Computed values

A neutral tantalum vacancy in Mg2FeTaO6 [R3] (40-atom simulation cell) was studied in M08-SO (remark: not the ground state), where its computed E_LUMO − E_HOMO equals 2.214 eV, its total spin moment per cell equals 15 Bohr magnetons and its maximum local spin moment equals 4.372 Bohr magnetons.

Within r2SCAN meta-GGA, a substitutional titanium impurity at the vanadium site in trirutile Ta2VO6 (substituted fraction x = 1/4) (remark: not the ground state) is found to have a computed E_LUMO − E_HOMO of 0.000 eV.

Within DFT (PBEsol), a substitutional rhenium impurity at the zinc site in chalcopyrite zinc germanium arsenide [I-42d] (substituted fraction x = 1/8) is found to have a computed E_LUMO − E_HOMO of 0.000 eV.

Within DFT-LDA, a substitutional indium impurity at the cadmium site (next to 3 S and 1 Te) in Cd2Zn4S3Te3 [P3m1] (substituted fraction x = 1/8) (remark: doubtful: the moment doesn't fit the electron count, so bands are partly filled on this k-mesh) is found to have a computed E_LUMO − E_HOMO of 0.000 eV.

Within TPSS, Pb7SnS6Se2 [P2/m] is found to have a computed E_LUMO − E_HOMO of 0.169 eV.

Neutral antimony on the indium site in In2Al2AsSb3 [P-4m2] (32-atom simulation cell) was studied in HSE06 hybrid DFT, where its computed E_LUMO − E_HOMO equals 0.000 eV.

A neutral tellurium vacancy in Mg2CdTeO6 [R3] (40-atom simulation cell) was studied in CAM-B3LYP, where its computed E_LUMO − E_HOMO equals 5.411 eV, its total spin moment per cell equals 6 Bohr magnetons and its maximum local spin moment equals 0.861 Bohr magnetons.

A neutral Ge vacancy in Rb2ZnGe [Cmcm] (32-atom cell) was studied in r2SCAN meta-GGA (remark: doubtful: the moment doesn't fit the electron count, so bands are partly filled on this k-mesh), where its computed E_LUMO − E_HOMO equals 0.000 eV.

A substitutional germanium impurity at the antimony site (site 5 of 7) in In4Al3Sb7 [Cm] (substituted fraction x = 1/21) was studied in HSE06 hybrid DFT, where its computed E_LUMO − E_HOMO equals 0.000 eV.

Within HSE06 hybrid DFT, a substitutional lutetium impurity at the bismuth site (3-fold site) in pilsenite (Bi4Te3) [R-3m] (substituted fraction x = 1/16) is found to have a computed E_LUMO − E_HOMO of 0.128 eV.

A substitutional sulfur impurity at the fluorine site in KFeFCl2 [P4/mmm] (substituted fraction x = 1/6) was studied in PBE0, where its computed E_LUMO − E_HOMO equals 2.493 eV, its total spin moment per cell equals 1 Bohr magnetons and its maximum local spin moment equals 3.796 Bohr magnetons.

A substitutional chlorine impurity at the selenium site (next to 6 Pb) in Pb3Sn2Se2Te3 [R3m] (25% Cl-doped) was studied in HSE06 hybrid DFT, where its computed E_LUMO − E_HOMO equals 0.000 eV.

Within HSE06 hybrid DFT, a substitutional tin impurity at the aluminum site in Al2CS [P-4m2] (substituted fraction x = 1/16) is found to have a computed E_LUMO − E_HOMO of 0.000 eV.

A neutral oxygen vacancy (site 3 of 4) in MgNiP2O7 [C2] (33-atom simulation cell) was studied in r2SCAN meta-GGA (remark: doubtful: two programs disagree under PBEsol), where its computed E_LUMO − E_HOMO equals 1.974 eV.

MgPb2SnTe4 [P2/m] was studied in DFT (PBEsol), where its computed E_LUMO − E_HOMO equals 0.016 eV.

A substitutional bismuth impurity at the mercury site (site 1 of 2) in BeHg3S4 [I-42m] (substituted fraction x = 1/24) was studied in HSE06 hybrid DFT, where its computed E_LUMO − E_HOMO equals 0.000 eV.